First-principles data

1. ligand-exchange pathway from NbBr5 + Si2H6 to NbHBr4 + SiH3SiH2Br in the gas phase: PW6B95-D3(BJ)//ωB97X-D3(BJ) (remark: not checked against measurements) enthalpy of reaction at 298 K 17.6 kJ/mol
2. gas-phase reaction SnEt4 → SnHEt3 + C2H4: PBE0-D3(BJ) (remark: not checked against measurements) reaction enthalpy at 298 K 119.8 kJ/mol, entropy change of the reaction at 298 K and 1 bar 165 J/(mol K)
3. gas-phase protolysis Pt(MeCp)(CH3)3 + HCOOH → Pt(HCOO)(MeCp)(CH3)2 + CH4: ωB97M-V//ωB97X-D3(BJ) (remark: this method missed its lab check on transition metals' reaction enthalpies) enthalpy of reaction at 298 K -29.7 kJ/mol, reaction Gibbs free energy (T = 100 °C, p = 1 bar) -12.3 kJ/mol, reaction Gibbs free energy (T = 200 °C, p = 1 bar) -8.0 kJ/mol, reaction Gibbs free energy (T = 300 °C, p = 1 bar) -3.8 kJ/mol, reaction Gibbs free energy (T = 400 °C, p = 1 bar) 0.4 kJ/mol
4. the gas-phase reaction BH2OCH(CH2N(CH3)2)(CH3) → BH2OCH(CH2NCH3)(CH3) + CH3: RPBE//PBE0-D3(BJ) (remark: not checked against measurements) reaction enthalpy at 298 K 213.6 kJ/mol
5. gas-phase reaction SnCl3(O2CH) → SnHCl3 + CO2: CCSD(T)//PBE0-D3(BJ) (remark: not checked against measurements) reaction enthalpy at 298 K 17.2 kJ/mol
6. the gas-phase reaction S(OtBu)2 → S(OH)(OtBu) + Me2C=CH2: r2SCAN-D4//PBE0-D3(BJ) (remark: not checked against measurements) reaction enthalpy at 298 K 79.9 kJ/mol
7. gas-phase reaction cyclo[C(CHCH3)CHCHCHCH] → cyclo[C(CHCH2)CHCHCHCH] + H: r2SCAN-D4//PBE0-D3(BJ) reaction enthalpy at 298 K 314.2 kJ/mol
8. gas-phase reaction WF6 + Si(NH2)(OSiH3)3 → W(NHSi(OSiH3)3)F5 + HF, second reactant: a molecular model of an amino group on oxide; surface modeled: silicon oxynitride: PW6B95-D3(BJ)//ωB97X-D3(BJ) (remark: not checked against measurements) enthalpy of reaction at 298 K 28.1 kJ/mol
9. gas-phase reaction AlH2(iPr) → AlH + C3H8: CCSD(T)//PBE0-D3(BJ) (remark: not checked against measurements) reaction enthalpy at 298 K 88.0 kJ/mol
10. ligand-exchange pathway from SiH2Cl2 + Al(C2H5)3 to SiHCl2CH2CH3 + AlH(C2H5)2 in the gas phase: PW6B95-D3(BJ)//ωB97X-D3(BJ) (remark: not checked against measurements) enthalpy of reaction at 298 K -23.6 kJ/mol
11. abstraction reaction AlF3 + SiCl3 → AlF2 + SiCl3F in the gas phase: PW6B95-D3(BJ)//ωB97X-D3(BJ) enthalpy of reaction at 298 K 2.4 kJ/mol
12. the gas-phase reaction Y(iBu)3 → YH(iBu)2 + Me2C=CH2: ωB97M(2)//PBE0-D3(BJ) (remark: not checked against measurements) reaction enthalpy at 298 K 100.1 kJ/mol
13. gas-phase reaction SiH3(NMe2) + NH3 → SiH2(NH2)(NMe2) + H2: ωB97M-V//PBE0-D3(BJ) in PySCF reaction enthalpy at 298 K -55.0 kJ/mol
14. the gas-phase reaction Sb(vinyl)3 → SbH(vinyl)2 + C2H2: PBE0-D3(BJ) (remark: not checked against measurements) reaction enthalpy at 298 K 177.5 kJ/mol, entropy change of the reaction at 298 K and 1 bar 144 J/(mol K)
15. gas-phase reaction Si(OMe)3(O2CH) → SiH(OMe)3 + CO2: r2SCAN-D4//PBE0-D3(BJ) (remark: not checked against measurements) reaction enthalpy at 298 K 80.9 kJ/mol
16. gas-phase reaction WOI4 → WI4 + O: PBE0-D3(BJ) (remark: not checked against measurements) reaction enthalpy at 298 K 529.4 kJ/mol, Δ_rS(298 K, 1 bar) 140 J/(mol K)
17. gas-phase reaction BH2I → BI + H2: r2SCAN+rVV10//PBE0-D3(BJ) (remark: not checked against measurements) reaction enthalpy at 298 K 297.4 kJ/mol
18. gas-phase reaction Si(OH)(OtBu)3 → Si(OH)2(OtBu)2 + Me2C=CH2: PBE0-D3(BJ) (remark: not checked against measurements) reaction enthalpy at 298 K 68.1 kJ/mol, entropy change of the reaction at 298 K and 1 bar 190 J/(mol K)
19. gas-phase reaction Si(CH3)3(OCH(CH2N(CH3)2)(CH3)) → CH3CHCHN(CH3)CH3 + Si(CH3)3(OH): optB88-vdW//PBE0-D3(BJ) (remark: not checked against measurements) reaction enthalpy at 298 K 33.2 kJ/mol
20. gas-phase reaction Al(C2H5)2(dmap) → Al(CH3N(CH2)CH2CH(CH3)O)(C2H5) + C2H6, dmap: 1-dimethylamino-2-propoxide: r2SCAN+rVV10//PBE0-D3(BJ) (remark: not checked against measurements) reaction enthalpy at 298 K 93.5 kJ/mol
21. gas-phase reaction Al(CH3CH(CH3)O)(C2H5)2 → AlH(CH3CH(CH3)O)(C2H5) + C2H4: PBE0-D3(BJ) (remark: the same calculation in ωB97M-V missed its lab check) reaction enthalpy at 298 K 134.3 kJ/mol, Δ_rS(298 K, 1 bar) 148 J/(mol K)
22. the gas-phase reaction V(NMe2)4 + H2O → V(NMe2)3(OH) + HNMe2: ωB97M(2)//PBE0-D3(BJ) (remark: not checked against measurements) reaction enthalpy at 298 K -22.6 kJ/mol
23. the gas-phase reaction Al(acac)Cl2 → Al(acac)Cl + Cl, acac: acetylacetonate: rev-vdW-DF2//PBE0-D3(BJ) (remark: not checked against measurements) reaction enthalpy at 298 K 509.6 kJ/mol
24. the gas-phase reaction Pb(OMe)4 → PbH(OMe)3 + HCHO: CCSD(T)//PBE0-D3(BJ) (remark: not checked against measurements) reaction enthalpy at 298 K 51.4 kJ/mol
25. gas-phase conversion of Ir(CH2CHCH2)(CO)3 to Ir(SiH3)(CO)3 via silylation by Si2H6 with release of SiH3CH2CHCH2: ωB97M-V//ωB97X-D3(BJ) (remark: not checked against measurements) enthalpy of reaction at 298 K -27.3 kJ/mol, reaction Gibbs free energy (T = 100 °C, p = 1 bar) -44.2 kJ/mol, reaction Gibbs free energy (T = 200 °C, p = 1 bar) -48.1 kJ/mol, reaction Gibbs free energy (T = 300 °C, p = 1 bar) -51.8 kJ/mol, reaction Gibbs free energy (T = 400 °C, p = 1 bar) -55.4 kJ/mol
26. the gas-phase reaction SiCl3(CH2CH2CH3) + cyclo[NHSiH2NHSiH2] → SiCl2(CH2CH2CH3)(cyclo[NSiH2NHSiH2]) + HCl, second reactant: a molecular model of a silazane ring of two Si; surface modeled: silicon nitride: PW6B95-D3(BJ)//ωB97X-D3(BJ) (remark: not checked against measurements; a structure keeps a stray imaginary mode) enthalpy of reaction at 298 K -0.4 kJ/mol
27. ligand-exchange pathway from ZnCl2 + BH3 to ZnHCl + BH2Cl in the gas phase: PBE0-D3(BJ)//ωB97X-D3(BJ) (remark: not checked against measurements) enthalpy of reaction at 298 K 8.0 kJ/mol
28. the gas-phase reaction Ag(OEt) → AgH + MeCHO: ωB97M(2)//PBE0-D3(BJ) (remark: not checked against measurements) reaction enthalpy at 298 K 25.6 kJ/mol
29. gas-phase reaction Al(N(CH3)2)2Br → Al(N(CH3)2)2 + Br: RPBE//PBE0-D3(BJ) (remark: not checked against measurements) reaction enthalpy at 298 K 391.0 kJ/mol
30. gas-phase protolysis Ru(EtCp)(dmpd) + N2H4 → Ru(NH2NH)(EtCp) + Hdmpd, Hdmpd: 2,4-dimethyl-1,3-pentadiene, dmpd: 2,4-dimethylpentadienyl: ωB97M-V//ωB97X-D3(BJ) (remark: this method missed its lab check on transition metals' reaction enthalpies) enthalpy of reaction at 298 K 150.6 kJ/mol, reaction Gibbs free energy (T = 100 °C, p = 1 bar) 127.4 kJ/mol, reaction Gibbs free energy (T = 200 °C, p = 1 bar) 121.8 kJ/mol, reaction Gibbs free energy (T = 300 °C, p = 1 bar) 116.4 kJ/mol, reaction Gibbs free energy (T = 400 °C, p = 1 bar) 111.0 kJ/mol
31. gas-phase reaction Al(N(CH3)2)2(dmap) → Al(N(CH3)2)(dmap) + N(CH3)2, dmap: 1-dimethylamino-2-propoxide: PBE0-D3(BJ) (remark: not checked against measurements) reaction enthalpy at 298 K 374.3 kJ/mol, Δ_rS(298 K, 1 bar) 202 J/(mol K)
32. the gas-phase oxidative addition MoCl4 + N2H4 → Mo(NH2)2Cl4: PW6B95-D3(BJ)//ωB97X-D3(BJ) (remark: the same calculation in ωB97M-V missed its lab check on transition metals' reaction enthalpies; the path may end in a higher isomer of the product) enthalpy of reaction at 298 K -73.1 kJ/mol